DFT results

| crystal | symmetry | case | theory | remark | result |
|---|---|---|---|---|---|
| AlSc4N2Cl | P6_3/mmc | - | r²SCAN | - | calculated electronic band gap 0.00 eV |
| Zn31PbS32 | P-43m | - | HSE | - | calculated electronic band gap 2.34 eV |
| KLa4Pd15 | P4/mmm | - | r²SCAN | the magnetic order is undecided | largest atomic magnetic moment 0.28 μ_B; μ_0M_s 0.02 T; spin polarization ratio at the Fermi energy (absolute value) 28 %; energy change from FM to the most stable non-FM ordering 0.0 meV per magnetic atom |
| Th3As4 | I-43d | - | LDA | - | average surface energy γ_avg of the Wulff particle 1.38 J m-2; flatness of the equilibrium crystal shape 1; equilibrium crystal shape (ECS) elongation 1; equilibrium crystal shape (ECS) sphericity Ψ 0.99; formation energy of a 5 nm nanoparticle -1.111 eV atom⁻¹ |
| delafossite cuprous aluminate | R-3m | (01-12) face | r²SCAN | - | VBM depth below vacuum 4.78 eV |
| CeNi2Zn3 | P6/mmm | - | r²SCAN | - | calculated electronic band gap 0.00 eV |
| TcZr2Y12CaO24 | R-3 | - | r²SCAN | the magnetic order is undecided | net spin moment 0.03 μB per atom |
| W18Ta4SbP | P4mm | - | GGA-PBEsol | - | formation energy -0.05 eV atom⁻¹ |
| ReMo11Al8N24 | C2 | - | r²SCAN | - | volume per atom 9.7 Å3/atom |
| HfGe | P2_1/m | - | r²SCAN | - | volume per atom 18.1 Å3/atom |
| W6CsO16F5 | P1 | (001) face | r²SCAN+rVV10 | - | ionisation potential from a semi-local functional 9.35 eV; depth of the conduction band minimum below the vacuum level in semilocal DFT 6.27 eV |
| CsTa6Si6N15F | P-6 | - | r²SCAN | - | formation energy -1.32 eV atom⁻¹ |
| ZnBaS2 | P3_121 | - | r²SCAN | - | modulus of rigidity 16 GPa; elastic modulus (E) 43 GPa |
| Al2NaO2N | P6_3/mmc | - | r²SCAN | - | crystallographic density D_x 3.77 g/cm³; decomposition energy ΔE_d (compound minus competing phases) 86 meV/atom; atomisation energy per atom 5.46 eV atom⁻¹ |
| VNa3Se4 | P2_12_12_1 | - | HSE | - | calculated electronic band gap 1.92 eV |
| Mg3W4Se4S4Cl6 | P-3 | - | r²SCAN+rVV10 | - | formation energy -1.38 eV atom⁻¹ |